the reaction Co(EtCp)* → Co* + (EtCp)* on Co/Si-terminated CoSi2(110) was studied in harmonic transition-state theory on optB88-vdW//rev-vdW-DF2 (remark: the same calculation in rev-vdW-DF2 missed its lab check on barriers), where its log10 kf(200 °C) in s⁻¹ equals 8.5, its log10 kf(300 °C) in s⁻¹ equals 9.3, its log10 kf(400 °C) in s⁻¹ equals 9.9 and its base-10 logarithm of the per-site reverse rate constant in s⁻¹ at 300 °C and unit coverages equals 7.7.

Within harmonic transition-state theory on RPBE//rev-vdW-DF2, the reaction MoOCl4* → MoCl4* + O* on Mo(321) precovered with 7.2 CO per nm² (1.11 nm² cell) (remark: the layer rearranges into a higher form than its reference, and a lower one may exist; it may split as it lands; the saddle has no imaginary mode on a rigid slab; may be too fast, as any rise to the separated fragments isn't counted; further bonds break past the saddle) is found to have a log10 kf(200 °C) in s⁻¹ of 10.2, a log10 kf(300 °C) in s⁻¹ of 10.6 and a log10 kf(400 °C) in s⁻¹ of 10.9.

Within harmonic transition-state theory on RPBE//rev-vdW-DF2, the reaction Ru(Me-amd)2(CO)2* + H* → Ru(Me-amd)(CO)2* + HMe-amd* on Ru(10-15) precovered with 11.8 H per nm² (1.69 nm² cell, HMe-amd: N,N'-dimethylacetamidine, Me-amd: N,N'-dimethylacetamidinate) (remark: an adsorbed state may be short-lived; the barrier may be far too high, as the path may not begin at the reactant's lowest pose; the barrier may be too low, as DFT didn't follow the whole path; DFT didn't follow the whole path; may be too fast, as any rise to the separated fragments isn't counted) is found to have a log10 of the site-normalized forward rate constant in s⁻¹ at unit coverages, 200 °C of -8.7, a log10 of the site-normalized forward rate constant in s⁻¹ at unit coverages, 300 °C of -5.0 and a log10 of the site-normalized forward rate constant in s⁻¹ at unit coverages, 400 °C of -2.3.

Within harmonic transition-state theory on optB88-vdW//rev-vdW-DF2, CHCHCCHCHCHCC(a) → CHCCHCHCHCC(a) + CH(a) on the rhodium (100) surface (remark: the same calculation in rev-vdW-DF2 missed its lab check on barriers) is found to have a log10 kf(200 °C) in s⁻¹ of 0.6, a log10 kf(300 °C) in s⁻¹ of 2.9, a log10 kf(400 °C) in s⁻¹ of 4.5 and a base-10 logarithm of the per-site reverse rate constant in s⁻¹ at 300 °C and unit coverages of -2.0.

the cod* → cyclo[CCH2CH2CHCHCH2CH2CH]* + H* step on an Ir(100) slab (cod: 1,5-cyclooctadiene) was studied in harmonic transition-state theory on rev-vdW-DF2 (remark: this method missed its lab check on barriers), where its log10 kf(200 °C) in s⁻¹ equals 9.2, its log10 kf(300 °C) in s⁻¹ equals 9.9, its log10 kf(400 °C) in s⁻¹ equals 10.5, its base-10 logarithm of the per-site reverse rate constant in s⁻¹ at 300 °C and unit coverages equals 6.5 and its log10 of the reactive sticking coefficient at 300 °C equals 0.0.